First-principles data

C5 Ta4 W1, thin film exposing the (100) face, film thickness ~14 Å, {211}-oriented with respect to the parent cubic axes, V in place of the outermost Ta / mBEEF / net spin moment 0.10 μB/atom
YRuGa (P-6m2), neutral Ga vacancy, 36-atom cell, from the pure elements / PBEsol / formation energy E_f 1.93 eV
trigonal Na3InCl6 (0001), film 6.2 angstroms in thickness / PBEsol / surface formation energy 0.17 J/m2
trigonal Ca3 Cu2 Sb4 Zn2 (No. 164), neutral Zn on the Cu site, 44-site supercell / r²SCAN+D3(BJ) / density of states within about 0.4 eV of the Fermi energy 0.184 states/eV per atom